Calculated properties

β-phase Si3N4 (0001) surface with areal densities of 6.0 NH2/nm² and 6.0 NH/nm², band of the bend of NH bonded to two Si (mixed with the Si-N stretch of NH2 bonded to Si; the 3rd highest in wavenumber of 4 such; one mode per cell) at the reacting site after the step N-HfCl3* + NH3 → N-HfCl2(NH2)* + HCl (earlier: HfCl4 binds at N-H and loses Cl as HCl), 1.5 nm² cell by r2SCAN+rVV10 (remark: not checked against measurements; the product may have lower forms) -> infrared intensity I_⊥ (per cell, field perpendicular to the surface plane) 5.0 km/mol
Ge(110) with adsorbed H covering the rest of the surface, band of the symmetric Si-H stretch of SiH3 bonded to Ge (one mode per cell) at the reacting site after the step SiH4(g) → SiH3* + H* (at two bonded surface atoms (bare Ge and bare Ge)), 1.4 nm² cell by DFT-PBEsol (remark: not checked against measurements; the product may have lower forms) -> infrared intensity I_⊥ (per cell, field perpendicular to the surface plane) 26 km/mol
otherwise H-covered Si(111), band of the Si-Si stretch of SiH bonded to two Cl and Si (mixed with the motion of the slab's own bonds; symmetric Si-Cl stretch of Cl bonded to Si; one mode per cell) at the reacting site after the step SiH2Cl2(g) → SiHCl2* + H* (at two neighbouring top atoms (bare Si and bare Si)), 1.2 nm² cell by DFT-PBEsol (remark: not checked against measurements; the product may have lower forms; less sure, as it couples to atoms that were held) -> infrared intensity I_⊥ (per cell, field perpendicular to the surface plane) 2.0 km/mol
(10-10) surface of AlN with one NH2 group bonded to each outermost aluminum and one hydrogen atom to each outermost nitrogen, band of the bend of NH bonded to three Al (the lower in wavenumber of 2 such; 2 modes per cell) at the reacting site before the step N-H* + SiMe3(NMe2) → N-SiMe3* + HNMe2, 0.9 nm² cell by rev-vdW-DF2 (remark: not checked against measurements) -> infrared intensity I_⊥ (per cell, field perpendicular to the surface plane) 0.0 km/mol
α-quartz SiO2(0001) with 9.7 F per nm², band of the Si-F stretch of F bonded to Si (the lower in wavenumber of 2 such; one mode per cell), 1.4 nm² cell by DFT-PBEsol (remark: not checked against measurements) -> infrared intensity I_⊥ (per cell, field perpendicular to the surface plane) 130 km/mol
hydroxylated monoclinic HfO2(-111) with terminal and bridging OH densities of 2.3 and 2.3 nm⁻² respectively, band of the Hf-O stretch of OH bonded to two Hf (mixed with the skeletal bend at Hf bonded to three Cl and three O; one mode per cell) at the reacting site after the step O-H* + HfCl4 → O-HfCl3* + HCl, 1.3 nm² cell by DFT-PBEsol (remark: not checked against measurements; the product may have lower forms; less sure, as it couples to atoms that were held) -> infrared intensity I_⊥ (per cell, field perpendicular to the surface plane) 2.5 km/mol
(2×1)-reconstructed Si0.5Ge0.5(100) surface with each dimer atom capped by a single H, band of the antisymmetric Hf-Cl stretch of Cl bonded to Hf (2 modes per cell) at the reacting site after the step Si-H* + HfCl4 → Si-HfCl3* + HCl, 1.2 nm² cell by rev-vdW-DF2 (remark: not checked against measurements; one random arrangement of the alloy; the product may have lower forms) -> infrared intensity I_⊥ (per cell, field perpendicular to the surface plane) 2.7 km/mol
hydroxylated monoclinic ZrO2(-111), with 4.5 bridging OH per nm², band of the O-H stretch of OH bonded to two Zr (4 modes per cell) at the reacting site before the step O-H* + MoO2Cl2 → O-MoO2Cl* + HCl, 1.3 nm² cell by DFT-PBEsol (remark: not checked against measurements; rough, from few k-points) -> I_IR per cell (in-plane, x + y) 100 km/mol
α-Al2O3(0001) (hydroxylated, bridging OH: 15.3 nm⁻²), band of the antisymmetric Hf-Cl stretch of Cl bonded to Hf (one mode per cell) at the reacting site after the step O-H* + HfCl4 → O-HfCl3* + HCl, 1.4 nm² cell by DFT-PBEsol (remark: not checked against measurements; the product may have lower forms; less sure, as it couples to atoms that were held) -> infrared intensity I_⊥ (per cell, field perpendicular to the surface plane) 4.5 km/mol
otherwise H-covered 3C-SiC(001)-2×1, band of the bend of SiH bonded to two C and Si (the higher in wavenumber of 2 such; one mode per cell) at the reacting site after the step C2H2(g) → C2H2* (at the two atoms of one dimer (bare Si and bare Si)), 1.5 nm² cell by r2SCAN+rVV10 (remark: not checked against measurements; the product may have lower forms; less sure, as it couples to atoms that were held) -> infrared intensity I_⊥ (per cell, field perpendicular to the surface plane) 0.0 km/mol
pristine Cu(111), band of the symmetric Cu-N stretch of NH bonded to C and two Cu (one mode per cell) at the reacting site after the step aniline → NHPh* + H* (aniline dissociates at a bond to H), 0.9 nm² cell by rev-vdW-DF2 (remark: not checked against measurements; the product may have lower forms) -> infrared intensity I_⊥ (per cell, field perpendicular to the surface plane) 3.5 km/mol
hydroxylated wurtzite ZnO(0001) slab carrying 5.6 bridging OH groups per square nanometer, band of the O-H stretch of OH bonded to three Zn (one mode per cell) at the reacting site after the step O-H* + MoO2Cl2 → O-MoO2Cl* + HCl, 1.1 nm² cell by DFT-PBEsol (remark: not checked against measurements; the slab has an unscreened polarization field; the product may have lower forms) -> infrared intensity I_⊥ (per cell, field perpendicular to the surface plane) 11 km/mol